First-principles data

compound  case  method  remark  result
bare monoclinic-phase ZrO2 (-111) substrate  F atom (in C5HF6O2; bonded to C; one of 6 alike) of reacted hexafluoroacetylacetone (enol) (split into C5HF6O2 (on Zr) and H (on O)), coverage 0.75 per nm²  HSE06 ΔSCF on r²SCAN+rVV10 geometries  its lab check passed, but had no case like this; other products may be lower  F 1s core-electron binding energy (CEBE) from the adsorbate-free substrate's vacuum level on a scale anchored to one measured line 693.32 eV
Ru(0001) with 1 ML of H in fcc sites  F atom (in C2H2F3O2; bonded to C; one of 3 alike) of reacted CF3COOH (turned into C2H2F3O2 (with H from the slab, on Ru)), coverage 0.99 per nm²  PBEsol ΔSCF on r²SCAN+rVV10 geometries  its lab check passed, but had no case like this; other products may be lower  F 1s binding energy (referenced to the Fermi level, calibrated to one measured line) 687.70 eV
clean NiSi(010) (Pnma setting, b the shortest axis)  F atom (in CF2; bonded to C; one of 2 alike) of reacted CF3 (split into CF2 (on Si) and F (on Si)), coverage 0.89 per nm²  r²SCAN ΔSCF on r²SCAN+rVV10 geometries  its lab check passed, but had no case like this; the thin slab distorts; the surface is metastable, as it has a lower form; other products may be lower  F 1s binding energy (referenced to the Fermi level, calibrated to one measured line) 685.90 eV
bare monoclinic HfO2(-111)  F atom (bonded to Hf of the surface) of reacted SiF4 (split into F3Si (on Hf and O) and F (on Hf)), coverage 0.76 per nm²  r²SCAN ΔSCF on r²SCAN+rVV10 geometries  its lab check passed, but had no case like this; other products may be lower  F 1s core-electron binding energy (CEBE) from the adsorbate-free substrate's vacuum level on a scale anchored to one measured line 689.27 eV
Si0.5Ge0.5(100)-(2×1), with one H on each dimer atom  F atom (in CF2; bonded to C; one of 2 alike) of reacted CF2 (inserted into a surface Ge-Si bond), coverage 0.82 per nm²  r²SCAN ΔSCF on r²SCAN+rVV10 geometries  one random arrangement of the alloy; other products may be lower  F 1s core-electron binding energy (CEBE) from the adsorbate-free substrate's vacuum level on a scale anchored to one measured line 690.72 eV
Ir(111), with a quarter layer of O in fcc hollows (2×2)  F atom (bonded to W; one of 4 alike) of intact adsorbed WF6, coverage 0.98 per nm²  PBEsol ΔSCF on r²SCAN+rVV10 geometries  its lab check passed, but had no case like this; partly dissociated, with a bond stretched by over 18%; a bond of the surface opens  F 1s binding energy (referenced to the Fermi level, calibrated to one measured line) 683.49 eV
O(2×1)/Mo(110) with threefold-hollow adsorption at θ_O = 0.5  F atom (bonded to Si, and to Mo of the surface) of intact adsorbed SiF4, coverage 0.89 per nm²  r²SCAN ΔSCF on r²SCAN+rVV10 geometries  its lab check passed, but had no case like this; partly dissociated, with a bond stretched by over 18%; at best metastable, as a reacted form is lower  F 1s binding energy (referenced to the Fermi level, calibrated to one measured line) 684.55 eV
adsorbate-free Cu(111)  F atom (bonded to C; F-C 1.35 Å; one of 2 alike) of intact adsorbed hexafluorobutadiene, coverage 1.14 per nm²  r²SCAN ΔSCF on r²SCAN+rVV10 geometries  its lab check passed, but had no case like this  F 1s binding energy (referenced to the Fermi level, calibrated to one measured line) 686.64 eV
bare CoSi2(111), ending in a Si-Co-Si trilayer  F atom (bonded to Ti; F-Ti 1.77 Å) of intact adsorbed TiF4, coverage 0.91 per nm²  RPBE ΔSCF on r²SCAN+rVV10 geometries  its lab check passed, but had no case like this  F 1s binding energy (referenced to the Fermi level, calibrated to one measured line) 683.97 eV
amorphous InGaZnO4 with an amorphous SiO2 overlayer (model #2)  added F atom (bonded to 1 Zn at 2.05 Å and 1 In at 2.19 Å with an angle of 107°; 1.1 Å into the amorphous InGaZnO4 from the interface) at an O vacancy with added 2 F (charge 0; 2.0 Å into the amorphous InGaZnO4 from the interface) in a stack  r²SCAN ΔSCF on HSE06 geometries  atoms' shifts narrowly missed their lab check; one small model of the interface  F 1s binding energy relative to the valence band maximum of amorphous InGaZnO4, calibrated to one measured peak 683.07 eV
H/Si(100)-(2×1) (1 ML, one H per dimer atom)  F atom (bonded to Si of the surface; one of 2 alike) of reacted NF3 (split into FN (on Si) and 2 × F (on Si)), coverage 0.85 per nm²  HSE06 ΔSCF on r²SCAN+rVV10 geometries  other products may be lower  F 1s core-electron binding energy (CEBE) from the adsorbate-free substrate's vacuum level on a scale anchored to one measured line 690.87 eV
hydroxyl-covered (0001) face of alpha-Al2O3 bearing 15.3 bridged OH groups per square nanometre  F atom (bonded to Hf) of intact adsorbed HfF4, coverage 0.73 per nm²  r²SCAN ΔSCF on r²SCAN+rVV10 geometries  its lab check passed, but had no case like this  F 1s core-electron binding energy (CEBE) from the adsorbate-free substrate's vacuum level on a scale anchored to one measured line 687.51 eV